* ordered Ga0.625Al0.375Sb0.5As0.5 (Amm2), +1.5% axial strain in the [100] direction: PET-OMat-S (machine-learned potential) (remark: without LO-TO splitting) highest phonon wavenumber at q = 0 (without LO–TO splitting) 327 cm^-1
* AgMoHf2 (P4/mmm): DFT-LDA (remark: without LO-TO splitting) highest phonon wavenumber at q = 0 (without LO–TO splitting) 203 cm^-1
* Ga4PAsSb2 (Pmm2), +1.5% uniaxial strain along [010]: vdW-DF3-opt2 (remark: without LO-TO splitting) highest phonon wavenumber at q = 0 (without LO–TO splitting) 310 cm^-1
* RuW3 (Immm), with the lattice vectors of V3Ru: r2SCAN meta-GGA (remark: without LO-TO splitting) highest phonon wavenumber at q = 0 (without LO–TO splitting) 295 cm^-1
* Y2CoRu3P4 (C222), +1% biaxial strain in the (001) plane: PET-OMat-S (machine-learned potential) (remark: without LO-TO splitting) highest phonon wavenumber at q = 0 (without LO–TO splitting) 386 cm^-1
* GaZn2AgTe4 (I-42m): SG4 (remark: without LO-TO splitting) highest phonon wavenumber at q = 0 (without LO–TO splitting) 207 cm^-1
* cassiterite (SnO2), shear strain of +3.6% between the [001] and [110] directions: HSE06 hybrid DFT (remark: without LO-TO splitting) highest phonon wavenumber at q = 0 (without LO–TO splitting) 776 cm^-1 [experiment: unstrained SnO2 (rutile, P42/mnm): highest zone-centre phonon = 782 cm⁻¹ (single crystal, B2g, Raman active)]
* ordered Cd0.5Hg0.25Zn0.25Te (P3m1), shear strain of +2.25% between the [0001] and [11-20] directions: Stillinger-Weber (force field) (remark: without LO-TO splitting) highest phonon wavenumber at q = 0 (without LO–TO splitting) 262 cm^-1
* AlGaPt2Sr (I-4m2): HSE03 (remark: without LO-TO splitting) highest phonon wavenumber at q = 0 (without LO–TO splitting) 270 cm^-1
* Pb2TiBaO6 (P4mm): SevenNet-l3i5 (machine-learned potential) (remark: without LO-TO splitting) highest phonon wavenumber at q = 0 (without LO–TO splitting) 798 cm^-1
* Cu3Ge (Pm-3m): r2SCAN meta-GGA (remark: without LO-TO splitting) highest phonon wavenumber at q = 0 (without LO–TO splitting) 219 cm^-1
* Y4AsBiSb2 (Cmmm), -1.2% biaxial strain in the (001) plane: HSE06 hybrid DFT (remark: without LO-TO splitting) highest phonon wavenumber at q = 0 (without LO–TO splitting) 197 cm^-1
* ordered Ga0.75Al0.25P0.25Sb0.75 (Cm): r2SCAN meta-GGA (remark: without LO-TO splitting) highest phonon wavenumber at q = 0 (without LO–TO splitting) 388 cm^-1
* Ga6Se5S (P3m1), pressure: 6 GPa: HSE06+D3(BJ) (remark: without LO-TO splitting) highest phonon wavenumber at q = 0 (without LO–TO splitting) 364 cm^-1
* ordered In0.25Ga0.75P0.25Sb0.75 (Pmm2): HSE06 hybrid DFT (remark: without LO-TO splitting) highest phonon wavenumber at q = 0 (without LO–TO splitting) 316 cm^-1
* ordered Au2Sb0.5P0.5Bi (I-4): r2SCAN meta-GGA (remark: without LO-TO splitting) highest phonon wavenumber at q = 0 (without LO–TO splitting) 414 cm^-1